Calculated properties

crystal & case & method & remark & quadrupole coupling constant C$_Q$(²⁷Al) [MHz] & net spin within the atom's Voronoi cell [electrons] \\
\hline
wurtzite AlN & Ca-Mg pair (Ca$_\text{Al}$–Mg$_\text{Al}$), charge +1, spin 3/2, about Cs symmetry, nucleus: Al with 4 N at 1.86 to 1.91 Å, 3.91 Å from the atom with the most spin, mean of 2 alike & PBEsol on HSE06 geometries & a state with opposed spins is lower; the ground state is unsure & 4.97 & -0.001 \\